Task: estimate the RPBE//rev-vdW-DF2 result for the reaction AlCl* + H* → Al* + HCl* on Al/Cu-terminated η2-CuAl(001) (axes b < c < a).
Answer: E_a relative to separately adsorbed reactants 1.57 eV

Q: What does r2SCAN+rVV10//rev-vdW-DF2 give for the reaction hfac* + H2O* → Hhfac* + OH* on Ir(100) (Hhfac: hexafluoroacetylacetone (enol), hfac: hexafluoroacetylacetonate) (remark: the same calculation in rev-vdW-DF2 missed its lab check; a lower minimum lies just before the saddle)?
A: The E_a relative to separately adsorbed reactants is 0.15 eV.

Task: estimate the r2SCAN+rVV10//rev-vdW-DF2 result for the reaction ZrF4* + Al* → ZrF3* + AlF* on Al-terminated D023-ZrAl3(110) (remark: the same calculation in rev-vdW-DF2 missed its lab check; the saddle is only one stage's, and another may be higher; DFT didn't follow the whole path).
Answer: E_a relative to separately adsorbed reactants 1.37 eV

Q: What does optB88-vdW//rev-vdW-DF2 give for the reaction NH* + O* → OH* + N* on Rh(100) (remark: the same calculation in rev-vdW-DF2 missed its lab check)?
A: The E_a relative to separately adsorbed reactants is 1.07 eV.

Q: What does RPBE//rev-vdW-DF2 give for the reaction Ru(cymene)(chd)* + O* → Ru(chd)* + cyclo[C(CH(CH3)2)CH(O)CHC(CH3)CHCH]* on Ru(0001) precovered with 5.0 O per nm² (1.59 nm² cell, chd: 1,3-cyclohexadiene, cymene: p-cymene) (remark: only an estimate, as no saddle converged)?
A: The E_a relative to separately adsorbed reactants is 2.16 eV.

Task: estimate the r2SCAN+rVV10//rev-vdW-DF2 result for the reaction ZrCpCl3* + H* → ZrCl3* + CpH* on Si-terminated ZrSi2(021) (axes c < a < b) (remark: the same calculation in rev-vdW-DF2 missed its lab check; the saddle is only one stage's, and another may be higher; DFT didn't follow the whole path).
Answer: E_a relative to separately adsorbed reactants 2.32 eV

Q: What does rev-vdW-DF2 give for the reaction Ni(CH2CHCH2)(Cp)* + O* → Ni(Cp)* + CH2CHCH2O* on Ni(111) (remark: this method missed its lab check; the path may rise further; only an estimate, as no saddle converged)?
A: The E_a relative to separately adsorbed reactants is 0.41 eV.

Q: What does rev-vdW-DF2 give for the reaction TiCpCl3* + H* → TiCpCl2* + HCl* on Si/Ti-terminated Ti5Si3(0001) (remark: this method missed its lab check; the program warned about an electronic state; the path's real top is probably higher; only an estimate, as no saddle converged)?
A: The E_a relative to separately adsorbed reactants is 1.71 eV.

Task: estimate the rev-vdW-DF2 result for the reaction Sc(Me-amd)2* + H* → Sc(Me-amd)* + HMe-amd* on Sc/Si-terminated ScSi(010) (axes c < a < b) (HMe-amd: N,N'-dimethylacetamidine, Me-amd: N,N'-dimethylacetamidinate) (remark: this method missed its lab check; the saddle is only one stage's, and another may be higher; DFT didn't follow the whole path).
Answer: E_a relative to separately adsorbed reactants 2.88 eV

Task: estimate the RPBE//rev-vdW-DF2 result for the reaction Pt(CH3)2(cod)* + O* → Pt(CH2)(CH3)(cod)* + OH* on Pt(111) (cod: 1,5-cyclooctadiene) (remark: a lower path, on which other bonds change too, may exist; a much lower path may exist).
Answer: E_a relative to separately adsorbed reactants 1.35 eV

Q: What does r2SCAN+rVV10//rev-vdW-DF2 give for the reaction TiCpCl3* + H* → TiCl3* + CpH* on Si/Ti-terminated C54-TiSi2(131) (axes a < b < c) (remark: the same calculation in rev-vdW-DF2 missed its lab check; the saddle is only one stage's, and another may be higher; DFT didn't follow the whole path)?
A: The E_a relative to separately adsorbed reactants is 1.67 eV.

Q: What does RPBE//rev-vdW-DF2 give for the step MoOCl3* + Si* → MoOCl2* + SiCl* on Mo(110) with a preadsorbed Si coverage of 10.7 nm⁻² (1.12 nm² cell) (remark: the surface itself rearranges; an adsorbed state may be short-lived)?
A: The E_a relative to separately adsorbed reactants is 0.00 eV.

Task: estimate the RPBE//rev-vdW-DF2 result for the reaction Hf(N(CH3)2)3(NH2)* + H* → Hf(N(CH3)2)2(NH2)* + HN(CH3)2* on Hf/N-terminated HfN(100) (remark: a much lower path may exist).
Answer: E_a relative to separately adsorbed reactants 2.39 eV

Task: estimate the r2SCAN+rVV10//rev-vdW-DF2 result for Si2H6* + Cl* → SiH3SiH2* + HCl* on Si-terminated NiSi2(111) with a Cl precoverage of 8.7 per nm² (1.15 nm² cell) (remark: the same calculation in rev-vdW-DF2 missed its lab check on clean surfaces' barriers; the surface itself rearranges; the layer rearranges into a higher form than its reference, and a lower one may exist; the barrier may be too high, as the path starts above the reactants' lowest state; a lower path, on which other bonds change too, may exist).
Answer: E_a relative to separately adsorbed reactants 2.91 eV and reverse E_a relative to isolated adsorbed products 2.31 eV

Q: What does r2SCAN+rVV10//rev-vdW-DF2 give for the elementary step SiI* + H* -> HI* + Si* on the Si-terminated HfSi(210) surface (axes b < c < a) (remark: the same calculation in rev-vdW-DF2 missed its lab check; the path's real top is probably higher; only an estimate, as no saddle converged)?
A: The E_a relative to separately adsorbed reactants is 1.18 eV.

Task: estimate the r2SCAN+rVV10//rev-vdW-DF2 result for the reaction TaCp2* + H* → Ta(Cp)* + CpH* on Si-terminated TaSi2(10-12) (remark: the same calculation in rev-vdW-DF2 missed its lab check; the saddle is only one stage's, and another may be higher; the barrier may be far too high, as the path may not begin at the reactant's lowest pose; DFT didn't follow the whole path).
Answer: E_a relative to separately adsorbed reactants 1.23 eV

Task: estimate the r2SCAN+rVV10//rev-vdW-DF2 result for the reaction Ni(acac)2* + H* → Ni(acac)* + Hacac* on Ni/Si-terminated NiSi(111) precovered with 2.6 H per nm² (1.54 nm² cell, Hacac: acetylacetone (enol), acac: acetylacetonate) (remark: the same calculation in rev-vdW-DF2 missed its lab check on clean surfaces' barriers; the layer rearranges into a higher form than its reference, and a lower one may exist; the barrier may be far too high, as the path may not begin at the reactant's lowest pose; only an estimate, as no saddle converged).
Answer: E_a relative to separately adsorbed reactants 1.71 eV

Q: What does RPBE//rev-vdW-DF2 give for the reaction IrCl3* + H* → IrCl2* + HCl* on Si-terminated IrSi(011) (axes b < a < c) precovered with 12.7 H per nm² (1.57 nm² cell) (remark: it may split as it lands; the layer rearranges into a higher form than its reference, and a lower one may exist; a lower path may have been missed)?
A: The E_a relative to separately adsorbed reactants is 0.91 eV.

Task: estimate the rev-vdW-DF2 result for the reaction Ni(tmeda)Cl2* + Al(N(CH3)2)2* → Ni(tmeda)Cl* + Al(N(CH3)2)2Cl* on Al-terminated Ni2Al3(10-11) (tmeda: tetramethylethylenediamine) (remark: this method missed its lab check).
Answer: E_a relative to separately adsorbed reactants 0.50 eV

Q: What does optB88-vdW//rev-vdW-DF2 give for Al(CH3CH(CH2)CH3)3(ads) + CuCl(ads) → Al(CH3CH(CH2)CH3)3Cl(ads) + Cu(ads) on θ-CuAl2(101) with mixed Al/Cu termination (remark: the same calculation in rev-vdW-DF2 missed its lab check; only an estimate, as no saddle converged)?
A: The E_a relative to separately adsorbed reactants is 0.44 eV.

Task: estimate the optB88-vdW//rev-vdW-DF2 result for the elementary step RuCl4* + AlCl2* → AlCl3* + RuCl3* on Al/Ru-terminated RuAl(110) (remark: the same calculation in rev-vdW-DF2 missed its lab check; close to its periodic image, so may depend on the cell's size; the saddle is only one stage's, and another may be higher; DFT didn't follow the whole path).
Answer: E_a relative to separately adsorbed reactants 0.74 eV

Task: estimate the optB88-vdW//rev-vdW-DF2 result for the conversion of MoBr4* and H* to MoBr3* and HBr* on the mixed Mo–N termination of β-Mo2N(001) (remark: the same calculation in rev-vdW-DF2 missed its lab check; the program warned about an electronic state; close to its periodic image, so may depend on the cell's size; a much lower path may exist; the path's real top is probably higher; probably too high; only an estimate, as no saddle converged; a reactant or product has no intact minimum).
Answer: E_a relative to separately adsorbed reactants 2.92 eV

Task: estimate the RPBE//rev-vdW-DF2 result for the reaction WO(C2H5)Cl3* + H* → WOCl3* + C2H6* on W(110) (remark: a lower path, on which other bonds change too, may exist; the barrier may be far too high, as the path may not begin at the reactant's lowest pose).
Answer: E_a relative to separately adsorbed reactants 1.30 eV

Q: What does RPBE//rev-vdW-DF2 give for the reaction CoH(PF3)4* + H* → Co(PF3)4* + H2* on Co/Si-terminated CoSi(100) precovered with 10.2 H per nm² (1.56 nm² cell)?
A: The E_a relative to separately adsorbed reactants is 0.79 eV.

Q: What does rev-vdW-DF2 give for the reaction Cu(P(CH3)3)(Cp)* + H* → Cu(P(CH3)3)* + CpH* on Cu(111) (remark: this method missed its lab check; only an estimate, as no saddle converged)?
A: The E_a relative to separately adsorbed reactants is 0.69 eV.

Q: What does optB88-vdW//rev-vdW-DF2 give for the reaction SiH4(a) + I(a) → SiH3(a) + HI(a) on Si-terminated (112) tetragonal MoSi2 precovered to 5.6 I per nm² (1.24 nm² cell) (remark: the same calculation in rev-vdW-DF2 missed its lab check on clean surfaces' barriers; the surface itself rearranges; the layer rearranges into a higher form than its reference, and a lower one may exist; the search may have missed a lower arrangement of the layer)?
A: The E_a relative to separately adsorbed reactants is 1.52 eV.

Task: estimate the rev-vdW-DF2 result for the reaction Co(Me-amd)2* + H* → Co(Me-amd)* + HMe-amd* on Co(0001) (HMe-amd: N,N'-dimethylacetamidine, Me-amd: N,N'-dimethylacetamidinate) (remark: this method missed its lab check).
Answer: E_a relative to separately adsorbed reactants 1.95 eV

Task: estimate the optB88-vdW//rev-vdW-DF2 result for Si3H8* + I* → SiH3SiH2SiH2* + HI* on Si-terminated Mo3Si(110) with an I precoverage of 5.9 per nm² (1.35 nm² cell) (remark: the same calculation in rev-vdW-DF2 missed its lab check on clean surfaces' barriers; it may split as it lands; the layer rearranges into a higher form than its reference, and a lower one may exist).
Answer: E_a relative to separately adsorbed reactants 2.00 eV